DFT results

niobium pentoxide (Nb2O5) [No. 12], +4.5% shear strain between [001] and [010] by DD-r2SCANH => computed smallest direct gap 5.220 eV [observed: unstrained Nb2O5 (orthorhombic, Pbam): band gap 3.5 eV]